First-principles data

According to r²SCAN, a Zn atom (bonded to 4 O; 3.59 Å from the defect) at an O vacancy holding one H (charge -1; as H on metal; the missing O was bonded to 1 Ga and 3 Zn; nearest metals Zn at 1.8 Å, Zn at 1.9 Å, Zn at 1.9 Å, Ga at 2.3 Å and Zn at 3.2 Å) in amorphous ternary oxide containing gallium and zinc in a mole ratio of 1 to 2 (remark: not checked against measurements; a learned potential made the glass; metals trap two of the electrons, and in HSE06 such forms are almost never as stable as charge +1; without the cell's charged background, about 0.2 eV higher per unit of positive charge; with the core hole its sign may differ) has an initial-state Zn 1s binding-energy shift (relative to its element's mean in the defect-free film) of -0.14 eV and an initial-state Zn 1s binding-energy shift (relative to the same atom without the defect) of -0.16 eV.
At the r²SCAN level, a Ge$_\text{Zr}$ center in zirconium (P6$_3$/mmc) (remark: not checked against measurements) shows a solution energy (against bulk Ge) of -1.06 eV.
According to rev-vdW-DF2, CoCl$_2$* dissociation into CoCl* and Cl* on Si-terminated CoSi$_2$(111) with 10.8 preadsorbed H atoms per nm² (surface cell area 1.12 nm²) (remark: this method missed its lab check on clean surfaces' barriers) has an activation barrier from the adsorbed reactant of 1.06 eV, a reverse activation barrier from the separately adsorbed products of 1.47 eV, an energy of the transition state relative to the gas-phase reactant of -2.47 eV and an energy of the transition state less that on the clean surface, both relative to the gas of 0.84 eV.
According to HSE06, Be$_\text{Ga}$-V$_\text{Ga}$ in beta-gallia (C2/m) (charge -1, spin 1/2, on the Ga site with 4 O at a mean 1.84 Å and the Ga site with 6 O at a mean 2.00 Å, about C1 symmetry, nucleus: Ga with 5 O at 1.87 to 1.99 Å, part of the defect, 3.3 Å from the atom with the most spin) (remark: this charge is never the stable one; the ground state is unsure; the isotropic part lacks core polarization) has an isotropic ⁶⁹Ga hyperfine coupling a of -4.19 MHz and an axial ⁶⁹Ga hyperfine coupling b (A∥ = a + 2b) of 0.36 MHz.
According to r2SCAN+rVV10, the band of the O-C stretch of CH3 bonded to O (one mode per cell) at the reacting site after the step O-H* + SiMe3(OMe) → O-SiMe2(OMe)* + CH4 on α-cristobalite SiO$_2$(101) slab bearing 4.9 single silanols (≡Si-OH) per square nanometer of surface (cell area 1.6 nm²) (remark: the product may have lower forms) has a mean length of the stretching bonds of 1.436 Å and a Cartesian force constant between the bond's two atoms (along the bond) of 19.5 eV/Å².
At the binary-encounter-Bethe (BEB) theory on G0W0 levels//ωB97X-D3(BJ) level, gaseous TiCpMe3 (name: (cyclopentadienyl)trimethyltitanium) (remark: not checked against measurements) shows a total electron-impact ionization cross section at 70 eV of 26.6 Å², a total electron-impact ionization cross section at 100 eV of 25.7 Å², a total electron-impact ionization cross section at 200 eV of 20.2 Å², a total electron-impact ionization cross section at 500 eV of 11.7 Å² and a total electron-impact ionization cross section at 1000 eV of 7.09 Å².
At the r2SCAN+rVV10//rev-vdW-DF2 level, the reaction CO$_2$* → CO* + O* on Mo(321) precovered with 9.0 CO per nm² (surface cell area 1.11 nm²) (remark: the same calculation in rev-vdW-DF2 missed its lab check on clean surfaces' barriers; the layer has a lower arrangement that the search missed; the barrier may be far too high, as the path may not begin at the reactant's lowest pose; the layer rearranges into a higher form than its reference, and a lower one may exist; the search may have missed a lower arrangement of the layer; any barrier to entering the layer is left out) shows an energy of the transition state relative to the gas-phase reactant of -0.50 eV.
According to ωB97M-V/SMD//B3LYP-D4, the second intermediate in the aqueous cleavage of the Zr-O bond of Zr(OH)3-OZr(OH)3 (a cluster model of ZrO2) by HF2⁻ (3 further explicit waters, etchant at 1 mol/L, a path on which the metal first binds the new group; at this point: with the bond whole and a new group other than water on the metal) has a Zr-O Wiberg bond order (bond to the leaving group) of 0.40.
At the r2SCAN+rVV10 level, the reaction In-O + NH3 → In-NH2 + H-O of one molecule with one In-O bond in amorphous InGaZnO4 (at one 2.27 Å bond picked for a low product, with the attacked In bonded to 5 O, and the leaving O to 1 Ga, 2 Zn and 1 In at angles of 90°, 95° and 118° to the bond) (remark: not checked against measurements; a learned potential made the glass; other bonds change too; the search is unsure in glasses with a metal; includes a lasting rearrangement of the glass) shows an energy of the molecule beside the bond before it reacts (relative to the free gas and the empty glass) of -0.27 eV.
At the HISS + transition-state theory with a kT/h prefactor level, an As dangling bond (backed by two Ga and one In) near the interface of Al2O3 on In0.5Ga0.5As(110) (1.1 Å into the In0.5Ga0.5As from interface 2, the lower (110) face of In0.5Ga0.5As against Al2O3, total charge 0, reaction: As-H → bare As + H in a nearby bond) (remark: one path at one site in one model; the bonds that change differ from those named; the products have a lower arrangement; not checked against measurements) shows a log10 of the zero-point-corrected reverse rate per second (at 125 °C) of 6.6 and a log10 of the zero-point-corrected reverse rate per second (at 400 °C) of 9.4.
At the r2SCAN+rVV10 level, a shorted capacitor of wurtzite Al0.67Sc0.33N (0001) on Pt(111) and under Nb-ended NbN(111) (8 cation planes thick, ordered alloy with zigzag chains of the rarer cation, fcc Pt and rock-salt NbN strained to fit the film, abrupt single-domain model, polarized away from the top interface, planes counted from the interface that the polarization points away from) (remark: not checked against measurements; the top electrode is strained by up to 5.0%) shows an out-of-plane polar cation-anion offset in cation plane 1 of 0.52 Å, an out-of-plane polar cation-anion offset in cation plane 2 of 0.53 Å, an out-of-plane polar cation-anion offset in cation plane 3 of 0.53 Å, an out-of-plane polar cation-anion offset in cation plane 4 of 0.53 Å, an out-of-plane polar cation-anion offset in cation plane 5 of 0.53 Å and an out-of-plane polar cation-anion offset in cation plane 6 of 0.53 Å.
According to PBEsol on HSE06 geometries, Al$_\text{C}$-B$_\text{C}$ in carbon (Fd$\bar{3}$m) (charge -1, spin 1/2, about C3v symmetry, nucleus: C with 4 C at 1.51 to 1.56 Å, 4.23 Å from the atom with the most spin, mean of 3 alike) has an isotropic ¹³C hyperfine coupling a of 2.95 MHz, an axial ¹³C hyperfine coupling b (A∥ = a + 2b) of 1.29 MHz and a net spin on the atom (in its Voronoi cell) of 0.008 electrons.